{"compound": "Ge(100)-p(2×2) (clean, buckled dimers)", "system": "Al atom (in C2H6Al; bonded to 2 C, and to 2 Ge of the surface) of the adsorbed product of the step AlMe3 → AlMe2* + Me*, adsorption density 0.78 nm⁻²", "method": "PBEsol ΔSCF on r2SCAN+rVV10 geometries", "remark": "not checked against measurements; the product may have lower forms", "Al 2p3/2 binding energy shift relative to Al bonded to 3 C in gas-phase trimethylaluminum [eV]": -2.10}
{"compound": "Al_Si substitutional defect near the Si3N4/Al0.25Ga0.75N interface, polar-face model", "system": "2.6 Å inside a-Si3N4, from interface 1, the metal face (0001) of Al0.25Ga0.75N against Si3N4, at a 4-fold N-coordinated site", "method": "TASK", "remark": "one site in one model; one charge is only metastable; the glass itself may hold the carrier; the defect moves or rebonds away from this site; the same calculation in HSE06 missed its lab check", "defect transition level (0/-1) above EV of Al0.25Ga0.75N [eV]": 0.49}
{"compound": "Ga-Zn-O in the amorphous phase (Ga:Zn at. ratio 5:1)", "system": "Ga atom (bonded to 4 O; 3.82 Å from the defect) at an O vacancy holding two H (charge 0; as two H on metals; the missing O was bonded to 3 Ga; nearest metals Ga at 1.7 Å, Ga at 1.9 Å, Ga at 2.3 Å, Ga at 3.3 Å and Ga at 3.4 Å)", "method": "HSE06 on r2SCAN geometries", "remark": "such values missed their lab check; a learned potential made the glass", "⁷¹Ga quadrupolar coupling constant C_Q [MHz]": 15.1}
{"compound": "ZrHfO4", "space_group": "Pc", "system": "Ga(Hf)-N(O) associate, polar orthorhombic phase, Hf and Zr in alternate (001) planes, charge -1, spin 1/2, on the O site with 2 Hf and 1 Zr at a mean 2.11 Å, about C1 symmetry, nucleus: O with 1 Hf at 2.03 Å and 2 Zr at 2.03 to 2.13 Å, 2.91 Å from the atom with the most spin", "method": "PBEsol on HSE06 geometries", "remark": "this charge is never the stable one", "isotropic ¹⁷O HFCC [MHz]": -5.33, "anisotropic part b of the ¹⁷O hyperfine interaction (A∥ = a_iso + 2b) [MHz]": -3.23, "¹⁷O CQ [MHz]": -1.03, "net unpaired spin inside the atomic Voronoi polyhedron [electrons]": 0.020}
{"compound": "α-SiO2 (quartz) (10-10) with 7.6 vicinal Si–OH per nm²", "system": "etch step (*O)3Si(OH) + HF(g) + H2O(g) → (*O)3SiF + H2O(g) + H2O(g) (HF replacing OH, with H2O as the proton's relay), 1.31 nm² surface cell", "method": "transition-state theory on r2SCAN+rVV10", "remark": "this method missed its lab check on barriers; the products lie above the transition state; the saddle may be that of another motion", "decadic logarithm of the barrier-crossing rate constant in s⁻¹ from the adsorbed state at 25 °C": -7.4, "decadic logarithm of the barrier-crossing rate constant in s⁻¹ from the adsorbed state at 250 °C": 1.5, "decadic logarithm of the barrier-crossing rate constant in s⁻¹ from the adsorbed state at 600 °C": 6.3}
{"compound": "amorphous indium gallium zinc oxide with an atomic ratio of In:Ga:Zn = 10:1:1", "system": "O atom (neighbours Zn at 1.91 Å (which has 4 O), In at 2.11 Å (6 O), In at 2.14 Å (6 O)), non-defective cell, melt-quench realization 6, spectrum broadened by 1 eV, photon energies calibrated using the experimental ZnO peak", "method": "r2SCAN with a full core hole", "remark": "such values missed their lab check; a learned potential made the glass", "oxygen K-edge XAS onset (0.25 Mb cross-section threshold) [eV]": 531.29, "O K-edge XAS centroid (528–548 eV) [eV]": 538.19, "E_peak (O K-edge XAS, peak 1 of 3) [eV]": 533.1, "photon energy of O K-edge absorption peak 2 of 3 [eV]": 537.8, "O K-edge absorption peak energy (3rd of 3 peaks) [eV]": 546.0}
{"compound": "AlN:Zn,Hf (8.33 and 8.33 cat%, respectively), layered hexagonal structure with the layers fixed flat", "system": "epitaxially strained to the (0001) plane of the wurtzite phase at -3% biaxial strain, single Al40Zn4Hf4N48 SQS", "method": "r2SCAN+rVV10", "Q_Bader(Al), mean [e]": 2.52, "Q_Bader(Zn), mean [e]": 1.09, "Q_Bader(Hf), mean [e]": 2.32, "Q_Bader(N), mean [e]": -2.38}
{"compound": "the aqueous equilibrium [Ni(NH2OH)(H2O)5]²⁺ ⇌ [Ni(NH2OH)(OH)(H2O)4]⁺ + H⁺", "system": "ligand, in any protonation state: hydroxylamine", "method": "r2SCAN-D4/SMD//B3LYP-D4 with no outer waters and a literature proton hydration energy", "remark": "the same calculation in ωB97M-V/SMD missed its lab check; the method's mean absolute error on like measurements is 4.0 log units", "dissociation constant (pKa, 25 °C)": 5.4}
{"compound": "intergranular diffusion of Ni along the Σ5 (210)[001] symmetrical tilt boundary in fcc Rh", "method": "r²SCAN", "remark": "this method missed its lab check", "relative stability of substitutional Ni (energy above the lowest-energy Ni state there) [eV]": 0.00, "relative energy of the substitutional Ni–vacancy pair on Rh sites, referenced to the most stable Ni state there [eV]": 1.13, "E(Ni interstitial or interstitialcy) − E(most stable Ni state there) [eV]": 0.23}
{"compound": "Ga-Zn-O in the amorphous phase (Ga:Zn at. ratio 1:2)", "system": "Zn atom (bonded to 4 O; 3.53 Å from the defect) at an O vacancy (charge +2; the missing O was bonded to 1 Ga and 2 Zn; nearest metals Zn at 1.7 Å, Ga at 2.6 Å, Zn at 3.1 Å, Zn at 3.2 Å and Ga at 3.3 Å)", "method": "HSE06 on r2SCAN geometries", "remark": "such values missed their lab check; a learned potential made the glass", "⁶⁷Zn NMR quadrupolar coupling parameter C_Q [MHz]": 27.2}
{"compound": "an extra Mo atom in hydrogenated amorphous silicon carbonitride (SiCN:H) with 21% H", "system": "charge 0, mean over cells", "method": "r²SCAN", "remark": "the glass is a bond-switching model; the guest binds to a flaw of the glass in some cells", "Bader charge of Mo in the initial state of the migration [e]": 0.91, "N↑ − N↓ in the initial state of migration [μ_B]": 1, "first-neighbor distance of Mo at the starting point of the migration path [Å]": 1.86, "deformation energy of the glass, initial site of the hop [eV]": 1.55}
{"compound": "reaction Ru(CO)4* → Ru(CO)3* + CO* on Ru/Si-terminated CsCl-type RuSi(110) precovered with 6.2 CH3 per nm²", "system": "surface cell area 0.97 nm²", "method": "r2SCAN+rVV10//rev-vdW-DF2", "remark": "the same calculation in rev-vdW-DF2 missed its lab check on clean surfaces' barriers; the surface itself rearranges; the layer rearranges into a higher form than its reference, and a lower one may exist; no saddle, as the path falls straight to the products; the top lies below the separated reactants or products", "E_max of the proposed path vs. gas-phase reactant [eV]": -3.36}
{"compound": "4H-SiC", "space_group": "P6_3mc", "system": "V(C)-H(i) associate, at the k site of C, total magnetic moment 0 μ_B for q = +1 and 1 μ_B for q = 0", "method": "HSE06 + one-dimensional multiphonon theory", "remark": "from an extrapolated curve; other routes probably dominate; such values missed their lab check badly, and real capture can be far faster", "electron capture cross-section σn at 300 K via direct multiphonon emission, defect charge q = +1 before capture [cm²]": 1.8e-17, "electron capture cross-section σn at 150 K via direct multiphonon emission, defect charge q = +1 before capture [cm²]": 2.1e-17, "electron capture cross-section σn at 450 K via direct multiphonon emission, defect charge q = +1 before capture [cm²]": 2.4e-17, "nonradiative electron capture coefficient at 300 K, direct multiphonon emission, for a center initially in charge state +1 [cm³/s]": 3.5e-10, "local Arrhenius activation energy of the electron-capture cross-section σn at about 300 K, trap charge +1 before capture [eV]": 0.01}
{"compound": "V_O+2H complex in a-GaZnO (Ga:Zn = 1:5)", "system": "site-averaged", "method": "HSE06 (relaxed in HSE06)", "remark": "a learned potential made the glass; not checked against measurements; the RPA puts such levels lower in energy", "(+2/0) defect level below the bottom of the conduction band [eV]": 0.03, "(+2/0) charge transition level below the conduction band minimum, after any downhill hop in each charge state [eV]": 0.06}
{"compound": "Ru", "space_group": "P6_3/mmc", "system": "defect pair formed by two off-centre Cl-on-Ru substitutionals, 96-site supercell, 2.81 Å apart on lattice sites 2.65 Å apart, no shared host neighbours, each Cl beside 4 Ru", "method": "r²SCAN", "change in total relaxation volume on association of the two defects [Å3]": -0.1, "largest displacement among the host lattice atoms [Å]": 0.11, "net Bader charge of chlorine [e]": -0.48, "closest Cl-Ru contact [Å]": 2.32, "Cl off-site displacement [Å]": 0.61}
{"compound": "amorphous indium gallium zinc oxide with an atomic ratio of In:Ga:Zn = 1:3:6", "system": "O atom (bonded to 4 Zn at 1.94 to 2.00 Å), non-defective cell, melt-quench realization 5", "method": "HSE06 on r2SCAN geometries", "remark": "such values missed their lab check; a learned potential made the glass", "¹⁷O C_Q [MHz]": 1.66}